* orthorhombic CaV$_2$O$_6$ (calcium metavanadate) (space group No. 21): r²SCAN single-crystal elastic constant C11 127 GPa, single-crystal elastic constant C12 32.0 GPa, single-crystal elastic constant C13 40.3 GPa, single-crystal elastic constant C22 70.1 GPa, single-crystal elastic constant C23 23.9 GPa, single-crystal elastic constant C33 100 GPa
* tetragonal CaCrO$_4$ (calcium chromate) (space group No. 88): r²SCAN single-crystal elastic constant C11 148 GPa, single-crystal elastic constant C12 64.3 GPa, single-crystal elastic constant C13 61.3 GPa, single-crystal elastic constant C33 128 GPa, single-crystal elastic constant C44 41.3 GPa, single-crystal elastic constant C66 44.0 GPa